Simulation summary

H_i in the interfacial region of Si3N4 on Si(111) (0.9 Å into the amorphous Si3N4 from interface 1, bonded to 1 N at charge +1, bonded to 1 N at charge -1) was studied in HSE06 (remark: one site in one model; one charge is only metastable; the H stays a proton, with its electrons on the stack's own atoms; this method missed its lab check; includes rebonding), where its energy level above the valence band of silicon for a vertical change of charge state from 0 to +1 equals 0.18 eV, its structural relaxation energy after vertical charging, q = 0 to q = +1 equals 1.71 eV and its ΔQ (+1/0) equals 11.1 amu^½ Å.